First-principles data

1. Zr₇TaC₄N₄ (space group Pm), neutral N vacancy defect (VN) (site 3 of 4), relative to the pure elements, supercell of 32 atoms: HSE (remark: doubtful: it includes the strain energy of another functional's geometry) defect formation energy 2.29 eV
2. SiP (space group R3m), ultrathin sheet, 1L nanosheet: r2SCAN+D3(BJ) m_e* 0.24 m₀
3. (100) In₃PAs₂ surface (space group Imm2), 8.5 Å thick film: DFT-LDA EA 4.22 eV
4. MgAuCu2 (space group I4/mmm), (100) surface, 3.9 Å film: HSEsol+SOC density of states within about 0.2 eV of the Fermi energy 0.371 states/eV per atom
5. Ba₃LaFe₂O₉ (space group P3̄m1): HISS largest local magnetic moment (spin contribution) 3.497 μB
6. Sc₄CoRu₃C₈ (space group I4̄2m): HSE calculated band gap 0.00 eV
7. (001) Rb₂CdCl₂Br₂ surface (space group I4/mmm), 8.4 Å thick film: GGA-PBEsol EA 2.90 eV
8. (110) LaRhP surface (space group I4₁md), 5.8 Å thick film: HSEsol+SOC density of states within about 0.2 eV of the Fermi energy 0.438 states/eV per atom
9. Ca₂RuSi₂ (space group C2/m), Ge-on-Si substitution (GeSi) (3-fold site), 1/12 substitution: SevenNet-l3i5 (machine-learned potential) substitution energy 0.20 eV
10. PdCu₂Si (space group Fmmm): GGA-PBEsol V/N 12.4 Å³ per atom
11. ordered MoSe₁.₅Te₀.₅ (space group Pm): DFT-LDA density of states within about 0.4 eV of the Fermi energy 0.329 states/eV per atom
12. (001) Au₂Ag₈In surface (space group C2/m), 12.5 Å thick film: PET-OMat-S (machine-learned potential) surface energy per unit area 0.95 J/m²
13. K2HgGeSe4 (space group I-42m), (100) surface, 11.9 Å film: GGA-PBEsol EA 3.91 eV
14. K₂AgCuF₆ (space group I4/mmm), neutral F vacancy defect (VF), relative to the pure elements, supercell of 30 atoms: r²SCAN defect formation energy 2.74 eV
15. (100) LiCdPSe₄ surface (space group I4̄), 15.4 Å thick film: GGA-PBEsol surface energy per unit area 0.24 J/m²
16. Ca5VO6 (space group C2/m), neutral O vacancy (site 2 of 2), 36-atom cell, from the pure elements: GGA-PBEsol (remark: not the ground state) defect formation energy 6.48 eV
17. HfAl₂Ga (space group F222): LAK (remark: doubtful: it includes the strain energy of another functional's geometry) energy of mixing ΔE_mix (reference states: HfGa₃ and HfAl₃, both in space group I4/mmm) 11.70 meV/atom
18. Ga₅PAs₃Sb (space group R3m): PET-OMat-S (machine-learned potential) V/N 24.4 Å³ per atom
19. ZrVO4 (space group P2/c), neutral V vacancy, 24-atom cell: r2SCAN+rVV10 net magnetic moment of the simulation cell (spin only) 1 μB, largest local magnetic moment (spin contribution) 0.361 μB
20. ScZr4N4 (space group I4/m): PET-MAD-S 1.6 (machine-learned potential) stiffness matrix element C44 125.1 GPa, Poisson's ratio (Voigt–Reuss–Hill average) 0.216, speed of sound (longitudinal, polycrystalline) 7.595 km s⁻¹, transverse acoustic velocity v_T in polycrystalline form 4.569 km s⁻¹, θ_D from the mean sound velocity 633.3 K
21. KErTe2 (space group R-3m), (11-20) surface, 4.4 Å film: HSE net magnetization 0.75 μB/atom
22. CsNa₂As (space group Pmmn), neutral As vacancy defect (VAs), 32-site supercell: r²SCAN avg. 1NN radial relaxation around the defect (+ outward, − inward) 0.061 Å, max. displacement of host atoms 0.259 Å
23. Mo₃VS₆Se₂ (space group P6̄m2), neutral Se vacancy defect (Va_Se), relative to the pure elements, supercell of 36 atoms: rVV10 defect formation energy 1.09 eV
24. ZrIr₂Ni (space group P4/mmm): optB88-vdW density of states within about 0.4 eV of the Fermi energy 0.797 states/eV per atom
25. WPt4Cu3 (space group I4/mmm): EAM (force field) compression modulus 206 GPa
26. Fe2PtNi4 (space group Cm), (010) surface, 3.9 Å film: r²SCAN ⟨d_NN⟩ 2.388 Å, slab thickness d between the centres of the outermost atoms 2.746 Å, min. internuclear distance 2.308 Å
27. L12 VCo₃: PBEsol+DMFT largest local d moment surviving at long times in the paramagnet 0.200 μB, maximum short-time (τ = 0) d-shell moment 1.839 μB, quasiparticle mass enhancement 1.485
28. HgZn₆Te₇ (space group P1), neutral Te vacancy defect (VTe) (site 2 of 7), relative to the pure elements, supercell of 28 atoms: r²SCAN defect formation energy 3.29 eV
29. MgNiN (space group P4₂/mmc), Mn-on-Mg substitution (MnMg), 1/8 substitution: r²SCAN (remark: doubtful: it includes the strain energy of another functional's geometry) substitution energy 0.74 eV
30. Cs₂InBr₂Cl₃ (space group Fmm2): r²SCAN avg. NN distance (Br) 2.640 Å
31. MgI₂ (space group P3m1): GW (G0W0@r2SCAN) calculated minimum vertical band gap 5.857 eV
32. (100) Co₂NiAl surface (space group I4̄m2), 9.1 Å thick film: DFT-LDA electron work function 5.02 eV